Computed values

interface-adjacent O interstitial in the SiO2/GaN(1-100) heterostructure, 5.4 Å into the GaN from interface 1, bonded to 4 Ga at charge +2, bonded to 1 Ga + 1 N at charge 0 / TASK (remark: one site in one model; shallow levels aren't counted; includes a wider rearrangement of the stack; the defect moves or rebonds away from this site) / q(EF = E_VBM), GaN: 2 e / stable charge q at the GaN conduction-band edge Fermi level position: 0.00 e